Calculated properties

[r²SCAN+D3(BJ)] Ga2Ag2SSe3 (R3m): density of states within about 0.2 eV of the Fermi level = 0.652 states/eV per atom
[PBEsol] Pd4Nb (I4/m): elastic constant C33 = 289.9 GPa, elastic constant C44 = 112.9 GPa, Poisson's ratio (Hill average) = 0.338, longitudinal speed of sound in a polycrystal = 5.301 km/s, transverse speed of sound in a polycrystal = 2.625 km/s, elastic Debye temperature = 356.3 K
[rVV10] ReTaS3Se (P3m1): bulk modulus = 54 GPa
[PET-MAD-S 1.6 (machine-learned potential)] Cd2ZnGe3As6 (C2): formation energy = -0.12 eV/atom
[PBEsol] cubic antiperovskite Ca3SiO: highest zone-centre vibration of the computed cell = 394.8 cm⁻¹
[r2SCAN] GaCu2ScO4 (P-3m1), +2.25% (0001) biaxial strain: lattice constant a = 3.169 Å, lattice constant c = 11.33 Å, density = 5.154 g/cm³, mean distance to the nearest neighbour = 1.897 Å, shortest distance from O to its first shell of neighbours = 1.830 Å, longest distance from O to its first shell of neighbours = 2.058 Å
[SevenNet-0 (machine-learned potential)] AlGa2La4 (R-3m): lowest optical phonon at the zone centre (negative if imaginary) = 38.92 cm⁻¹
[PBEsol] GaAl3As2PSb (Pm), +1% biaxial strain in the (001) plane: lowest optical phonon at the zone centre (negative if imaginary) = 51.79 cm⁻¹
[MS-B86bl] HfGeO4 (Cmmm): mean electron effective mass = 0.34 m_e
[PBEsol] SnHfO4 (Cmmm): shear modulus (Hill average) = 97.03 GPa, Young's modulus (Hill average) = 252.0 GPa, Poisson's ratio (Hill average) = 0.299, longitudinal speed of sound in a polycrystal = 6.451 km/s, transverse speed of sound in a polycrystal = 3.456 km/s
[LDA] ScAuPb (F-43m): formation energy = -0.68 eV/atom
[vdW-DF3-opt1] ZnPtNb (P-6m2): formation energy = -0.51 eV/atom
[MACE-MPA-0 (machine-learned potential)] Rh2ZnGe (Fm-3m): volume = 13.8 Å³/atom
[r2SCAN] Zn4NiY (P-6m2): formation energy = -0.38 eV/atom
[r2SCAN] AlGa3N2P2 (R3m): formation energy = -0.39 eV/atom
[N12] MgAgAsO4 (Cmcm): volume = 11.9 Å³/atom
[HSE06] PtSrH2 (R-3m): calculated band gap = 1.85 eV
[r2SCAN] GaLiTe2 (P3m1): formation energy = -0.51 eV/atom
[PBEsol] Al3Zn (I4/mmm): lowest optical phonon at the zone centre (negative if imaginary) = 134.9 cm⁻¹, resistivity from phonons at 300 K (in the basal plane) = 3.523 μΩ cm, resistivity from phonons at 300 K (along c) = 3.772 μΩ cm, electron-phonon coupling constant λ = 0.494, electrons' mean free path at 300 K = 16.01 nm
[r2SCAN] Na4HF3 (Pm-3m): static dielectric constant = 5.4
[PBEsol] MoNi2 (P6/mmm): formation energy = -0.09 eV/atom
[SOGGA] Sn4SSeTe2 (R3m): lowest optical phonon at the zone centre (negative if imaginary) = 39.23 cm⁻¹
[HSE06] MoCoN2 (P63/mmc), in the unit cell of CdMoN2 (remark: without LO-TO splitting): highest zone-center phonon frequency = 649 cm-1
[PET-OMat-S (machine-learned potential)] HfBa2S2Se2 (I4/mmm), +2.4% (001) biaxial strain: energy relative to the unstrained cell = 12.19 meV/atom, mean in-plane stress, positive in tension = 2.631 GPa